When monoclinic ordered Cd0.375Zn0.625Br2 in C2, monoclinic (temperature: 200) is calculated with Boltzmann equation in r²SCAN+rVV10, the mean relative spectral width of the phonon modes at 200 K from Boltzmann transport theory at the r²SCAN level is 2.57 % and the ratio of coherence conductivity κc to total lattice thermal conductivity κL at 200 K (BTE with the r2SCAN functional) is 38.71 %.
When monoclinic Sn2BNSe2 in P21, monoclinic (temperature: 200) is calculated with Boltzmann equation in r²SCAN+rVV10, the mean relative spectral width of the phonon modes at 200 K from Boltzmann transport theory at the r²SCAN level is 1.95 % and the ratio of coherence conductivity κc to total lattice thermal conductivity κL at 200 K (BTE with the r2SCAN functional) is 4.71 %.